Calculated properties

crystal & space group & system & method & remark & result \\
\hline
bilayer α-In$_2$Se$_3$ (tetrahedral sides facing each other) sliding from AcBbA BcCaB to AcBbA CaAbC stacking & - & under a vertical pressure of 1 GPa, sites lettered from the bottom, anions in capitals & r2SCAN+rVV10 & this method missed its lab check; a layer's own planes slip at some shifts, so it may keep its form only by symmetry & width of a shear domain wall (Frenkel-Kontorova model) 2.92 nm \\
an O vacancy near the interface of HfO2/SiO2 on Si(110) & - & 1.9 Å into the amorphous SiO2 from interface 1, the upper (110) face of Si against SiO2, total charge 0, reaction: Si-Si + H2 → Si-H + H-Si & RPBE + transition-state theory with a kT/h prefactor & one path at one site in one model; not checked against measurements & log10 of the zero-point-corrected forward rate per second (at 125 °C) -9.6; log10 of the zero-point-corrected forward rate per second (at 400 °C) -0.2; log10 of the zero-point-corrected reverse rate per second (at 125 °C) -14.1; log10 of the zero-point-corrected reverse rate per second (at 400 °C) -2.8 \\
atomic O adsorbed on Mo(110) precovered with 7.1 F per nm² & - & 1.12 nm² cell & optB88-vdW//rev-vdW-DF2 & the same calculation in rev-vdW-DF2 missed its lab check on clean surfaces & formation energy (against H2O(g) and H2(g)) -1.47 eV; change in adsorption energy from the clean surface (positive if weaker) 0.44 eV \\
interstitial H in amorphous In-Ga-Zn oxide (In:Ga:Zn = 2:1:1) & - & Fermi level at the conduction band minimum, against ½H2 & HISS & a learned potential made the glass; the activation energy is too high, to judge by measurements & standard deviation over samples of the lowest formation energy plus long-range migration barrier (charge +1) 0.09 eV \\
Co segregated to the Σ11 (332)[1$\bar{1}$0] symmetric tilt GB in face-centred cubic Cu & - & substituting for Cu, 0.83 solute atoms per nm² & PBEsol + Landauer transport & the same calculation in r2SCAN missed its lab check on pure metals' clean boundaries; the solute hardly binds there; the solute's site lies off the boundary plane; what a magnetic solute adds depends strongly on the functional; may not be converged & specific resistance of one spin channel alone (spin up) 0.388 fΩ m²; specific resistance of one spin channel alone (spin down) 0.643 fΩ m² \\
Ge (Fd-3m) with Bi on 3.12% of the Ge sites (1.4×10²¹ cm⁻³) & - & periodic array of neutral dopants, at the undoped r2SCAN lattice, no spin-orbit coupling, conduction band edge taken at L & TASK on r2SCAN geometries & not checked against measurements & energy of the conduction valley at Γ relative to the band edge (undoped host) -0.077 eV; change on doping in the energy of the conduction valley at Γ relative to the band edge 0.020 eV; energy of the conduction valley at 0.81 of the way from Γ to X relative to the band edge (undoped host) 0.439 eV; change on doping in the energy of the conduction valley at 0.81 of the way from Γ to X relative to the band edge -0.053 eV \\
vitreous InGaZnO$_4$ & - & reaction In-O + H2O → In-OH + H-O of one molecule with one In-O bond, at one 2.13 Å bond picked for a low transition state, with the attacked In bonded to 5 O, and the leaving O to 1 Ga and 2 In at angles of 94° and 120° to the bond & transition-state theory on r2SCAN+rVV10 & not checked against measurements; a learned potential made the glass; other bonds change too; may be several orders of magnitude too high; the search is unsure in glasses with a metal; includes the molecule's move from another atom, where it may react more easily; the attacked bond doesn't fully break; no tunnelling or back reaction & log10 of the rate constant in s⁻¹ (once the molecule is beside the bond, 25 °C) 1.0 \\
the gas-phase reaction Ir(MeCp)(chd) + H2 → IrH(chd) + MeCpH & - & chd: 1,3-cyclohexadiene & CCSD(T)//PBE0-D3(BJ) & not checked against measurements & reaction enthalpy at 298 K 251.6 kJ/mol \\
B on Si's site with added H near the interface of SiO2 on Si(001) & - & 3.7 Å into the Si from interface 1 & HISS & one site in one model; not checked against measurements & binding energy (positive if bound) relative to a free H atom (Fermi level at the VBM of Si) 2.67 eV; binding energy (positive if bound) relative to a free H atom (Fermi level at mid-gap of Si) 1.96 eV; binding energy (positive if bound) relative to a free H atom (Fermi level at the CBM of Si) 1.26 eV \\
single Fe adatom on a free-standing pristine 1H-MoTe$_2$ monolayer & - & where it lands, in a periodic sheet of 63 atoms & HSE06+rVV10 on r2SCAN+rVV10 geometries & - & highest filled level relative to the vacuum (on the atom's side) -4.18 eV; lowest empty level relative to the vacuum (on the atom's side) -3.60 eV \\
alpha-quartz SiO$_2$ & - & pair made of P at the Si position and Hf at the Si position, charge +1, atom: Hf with 4 O at 1.90 to 2.00 Å, part of the defect & r2SCAN ΔSCF & such values missed their lab check, which had only other elements; the frozen core may make Hf's shifts 10 to 20% too large & core-level Hf 4f binding-energy shift (relative to Hf on Si's site at charge 0) 1.24 eV; initial-state part of the Hf 4f shift (relative to Hf on Si's site at charge 0) 1.25 eV; final-state (screening) part of the Hf 4f shift (relative to Hf on Si's site at charge 0) -0.01 eV \\
gaseous SiF(OH) & - & name: fluoro(hydroxo)silicon & CCSD(T)//ωB97X-D3(BJ) & not checked against measurements & vertical ionization energy 10.55 eV; adiabatic ionization energy 9.91 eV \\
gaseous CoI(CO)2 & - & name: dicarbonyliodocobalt & ωB97M-V//ωB97X-D3(BJ) & not checked against measurements; spin-contaminated; lacks the spin-orbit correction & vertical ionization energy 8.62 eV \\
a-In-Ga-O (cation ratio In:Ga = 1:1) & - & O atom (bonded to 3 In; to 4 In and 1 Ga without the defect; 3.53 Å from the defect) at an O vacancy holding two H (charge +2; as one H on metal and a hydroxyl; the missing O was bonded to 1 In and 2 Ga; nearest metals Ga at 1.8 Å, Ga at 1.9 Å, In at 2.4 Å, Ga at 3.4 Å and In at 3.8 Å) & r2SCAN meta-GGA & such values missed their lab check; a learned potential made the glass & quadrupole coupling C_Q of ¹⁷O 5.42 MHz; field-gradient asymmetry η 0.76 \\
gas-phase reaction Ge(NEt2)4 + H2S → Ge(NEt2)3(SH) + HNEt2 & - & - & PBE0-D3(BJ) & - & magnitude of the transition state's imaginary frequency 79 cm-1; S-H distance in the transition state (breaking bond) 2.111 Å; Ge-N distance in the transition state (breaking bond) 2.337 Å; N-H distance in the transition state (forming bond) 1.027 Å; Ge-S distance in the transition state (forming bond) 2.630 Å \\
single gas-phase pair of neutral Pt and Au atoms & - & lowest electronic state found, relative to the separate atoms & scalar-relativistic CCSD(T) & not checked against measurements; lacks spin-orbit coupling, which matters here & interaction energy (2 Å apart) 0.881 eV; interaction energy (2.2 Å apart) -1.560 eV; interaction energy (2.4 Å apart) -2.256 eV \\
vitreous Zr$_2$Al$_2$O$_7$ & - & reaction Zr-O + H2O → Zr-OH + H-O of one molecule with one Zr-O bond, at one 2.18 Å bond picked for a low transition state, with the attacked Zr bonded to 6 O, and the leaving O to 3 Zr at angles of 104° and 133° to the bond & rev-vdW-DF2 on r2SCAN+rVV10 geometries & not checked against measurements; a learned potential made the glass; other bonds change too; the search is unsure in glasses with a metal & energy of the molecule beside the bond before it reacts (relative to the free gas and the empty glass) 0.12 eV \\
first transition state in the aqueous cleavage of the Si-Si bond of Si(SiH3)2(OH)-SiH3 (a cluster model of silicon) by F⁻ & - & no further explicit waters, etchant at 1 mol/L, associative path; at this point: Si-F forms & B3LYP-D4/C-PCM & - & Si-Si distance (bond to the leaving group) 2.342 Å; magnitude of the imaginary frequency 124 cm-1; Si-F distance (forming bond) 2.350 Å; angle between the forming bond and the bond to the leaving group 76 degrees \\
gas-phase reaction MoCl5 + HF → MoFCl4 + HCl & - & - & PBE0-D3(BJ) & not checked against measurements & reaction enthalpy at 298 K -4.8 kJ/mol; reaction entropy at 298 K and 1 bar 10 J/(mol K) \\
YIrSi & No. 62 & r2SCAN structure, axes b < a < c & PBEsol + Boltzmann transport with a constant mean free path & the same calculation in r2SCAN missed its lab check; the mean Hall coefficient's sign depends on the scattering that is assumed & apparent carrier density from the size of the mean Hall coefficient at 295 K 10.1 ×10²² cm⁻³; Hall mobility at 295 K per nm of mean free path 0.236 cm²/(V s) \\
the gas-phase ion-pair formation e⁻ + HMe-amd → Me-amd⁺ (rearranged) + H⁻ + e⁻ & - & parent molecule: N,N'-dimethylacetamidine & B2GP-PLYP-D3(BJ)//ωB97X-D3(BJ) & not checked against measurements & thermochemical threshold energy at 0 K 11.64 eV \\
P-on-In defect near the interface of HfO$_2$ on an In-terminated InP(001) substrate & - & 3.6 Å into the InP from interface 1, the upper cation-terminated (001) face of InP against HfO2, at a site bonded to 4 P & r2SCAN meta-GGA & one site in one model; one charge is only metastable; includes a wider rearrangement of the stack; its depth differs with its charge; the same calculation in HSE06 missed its lab check & transition level above valence band of InP (+2/+1) 1.24 eV \\
gas-phase dissociation Ir(iPr-amd)(CO) → Ir(CO) + iPr-amd & - & iPr-amd: N,N'-diisopropylacetamidinato & r2SCAN-D4//ωB97X-D3(BJ) & not checked against measurements & bond dissociation energy at 0 K 3.64 eV \\
wurtzite GaN with Zn on 25% of the cation sites and Nb on 12.5% of the cation sites & - & stress-free, one quasi-random Ga30Zn12Nb6N48 cell, lowest unconstrained path found for polarization reversal in 48 formula units & r2SCAN+rVV10 & - & volume per cation site (at the transition state) 24.13 Å³; c/a ratio (at the transition state) 1.630; calculated band gap (at the transition state) 1.29 eV \\
aminated (001) monoclinic HfO$_2$ covered by 3.8 bridging NH$_2$ and 3.8 bridging OH per square nanometre & - & etch step *Hf + *OH + HCl(g) → *Hf-Cl + H2O(g) (HCl turning OH into H2O), 1.06 nm² cell & RPBE//r2SCAN+rVV10 & not checked against measurements; the surface is metastable, as it has a lower form & adsorption energy before reaction (negative if bound) 0.11 eV; reaction energy (from the separated reactants to the separated products, at the best site found) 0.76 eV \\
non-crystalline Si$_3$N$_4$ with 4.3 surface NH$_2$ and 4.3 surface NH per square nanometer & - & reaction [C2H3O2]* + HfCp(NMe2)3 → NMe2* + [C2H3O2]Hf(C5H5)(NMe2)2 (HfCp(NMe2)3 = (cyclopentadienyl)tris(dimethylamido)hafnium) at a full inhibitor layer of acetic acid (bound by AcOH + NH2* → C2H3O2* + NH3; 4.3 per nm²), 1.16 nm² cell & r2SCAN+rVV10 & one patch of a glass that a learned potential made; the slab has a lower form & reacting Hf-O distance at the transition state 2.39 Å; reacting N-Si distance at the transition state 1.98 Å; reacting Hf-N distance at the transition state 2.39 Å; reacting O-Si distance at the transition state 2.40 Å \\
polar orthorhombic (Pca21) Hf$_{0.5}$Zr$_{0.5}$O$_2$ with Ca on 3.12% of the cation sites and compensating vacancies on 1.56% of the O sites & - & clamped to the polar phase's (001) plane at -2% biaxial strain, in its own lowest orientation, one quasi-random Zr16Hf15CaO63 cell & r2SCAN+rVV10 & - & effective coordination number of O 3.4; mean bond length of O 2.134 Å \\
free-standing (111) slab of polar orthorhombic (Pca21) Hf$_{0.5}$Zr$_{0.5}$O$_2$ with 5 cation layers & - & polar axis c, Hf and Zr in alternate planes, with 1 × (O replaced by 2 Cl) on each face per 45 Å² cell & r2SCAN+rVV10 & not checked against measurements; it may have no barrier to the lower form; only metastable & mean bond length in cation layer 1 (counted from the polarization's positive face) 2.164 Å; mean bond length in cation layer 2 (counted from the polarization's positive face) 2.134 Å; mean bond length in cation layer 3 (counted from the polarization's positive face) 2.130 Å; mean bond length in cation layer 4 (counted from the polarization's positive face) 2.126 Å; mean bond length in cation layer 5 (counted from the polarization's positive face) 2.163 Å \\
fcc Ir(110) roughened by a half-monolayer strip of its own atoms between two straight steps & - & steps about 15.4 Å apart, 84 Å² surface cell & PBEsol + spin-orbit coupling + Boltzmann transport & the same calculation in r2SCAN missed its lab check & diffuseness 1 - p of electron scattering (share of drift momentum lost, 0 if specular) 0.663; added resistivity times thickness per surface of a thick film (averaged over current directions) 4.87 μΩ cm nm; added resistivity times thickness per surface of a thick film (current along [1-10], parallel to the steps) 3.16 μΩ cm nm; added resistivity times thickness per surface of a thick film (current along [001], across the steps) 6.58 μΩ cm nm \\
RuO(OH)$_2$⁺ → O⁺ + Ru(OH)$_2$ in the gas phase & - & - & ωB97M-V//ωB97X-D3(BJ) & not checked against measurements & dissociation energy at 0 K 8.96 eV \\
loss of I⁻ from CI$_2$ on gas-phase electron attachment to leave neutral CI & - & - & B2GP-PLYP-D3(BJ)//ωB97X-D3(BJ) & not checked against measurements & thermochemical threshold energy at 0 K -0.83 eV \\
BAs & F-43m & slip by 1/6[11-2] on (111), in the glide set, with 10×10²⁰ free electrons per cm³ & PBEsol on r2SCAN geometries & not checked against measurements & unstable stacking fault energy (relaxed only along the normal) 2350 mJ/m²; fault energy after the whole slip (relaxed only along the normal) 46.9 mJ/m² \\